DFT results

crystal & symmetry & method & volume per atom [Å³ per atom] \\
\hline
Ga$_5$PBi$_3$Sb & Imm2 & LDA & 27.6 \\
Ga$_3$AsSe$_3$Te$_3$ & R3m & BEEF-vdW & 26.4 \\